First-principles data

Calculations on ordered ZnSe0.75S0.25 (P-43m) with HSE06 yield a ΔEf of -0.9 eV/atom.
With r²SCAN, we obtain for Mg3Ga4Al2Te12 (C2) a ΔEf of -0.6 eV/atom.